Simulation summary

1. tetragonal N1 Sc1 in #136: HISS calculated energy gap 3.82 eV [experiment: N1 Sc1 (Fm-3m): band gap 0.9 eV]
2. monoclinic Al3 As2 Ga1 P1 Sb1 in #6, +1% biaxial (001) strain at constant perpendicular cell length: TASK calculated energy gap 1.06 eV
3. hexagonal Li5 Ni1 in #189, lattice fixed to that of Li5Pd: HSE06 calculated energy gap 0.00 eV
4. Sn3CGe2 in I-4m2: PBEsol calculated energy gap 0.00 eV
5. orthorhombic Ag2 Br1 Cl1 in #65, lattice fixed to that of Na2BrCl: DD-r2SCANH calculated energy gap 4.10 eV
6. YNi2GeP in I4mm: vdW-DF3-opt1 calculated energy gap 0.00 eV
7. tetragonal Cu1 Mg1 P1 in #129: HLE17 calculated energy gap 0.49 eV
8. V10InGa in C2/m, -2% biaxial strain in the (100) plane: HSE06 calculated energy gap 0.00 eV